Pb₄SrBaO₆ (No. 38), on the lattice of BaSrSn4O6; rSCAN; mean electron effective mass: 0.31 electron masses